Simulation summary

Ge(110), with one H on each top Ge atom, after adsorbing 8.8 H per nm², removal of one surface atom as GeH3(g), 1.36 nm² cell by r2SCAN+rVV10 (remark: not checked against measurements; a rebuilt layer, which a real surface needn't reach; an upper bound) -> ΔE_removal at the most favorable site found, with any ligands drawn from the surface 2.61 eV
initially unpassivated 4H-SiC(112̄0) with 14.9 nm⁻² adsorbed Cl, removal of one surface atom as SiCl4(g), 1.07 nm² cell by rev-vdW-DF2//r2SCAN+rVV10 (remark: not checked against measurements; a rebuilt layer, which a real surface needn't reach; an upper bound) -> ΔE_removal at the most favorable site found, with any ligands drawn from the surface 0.37 eV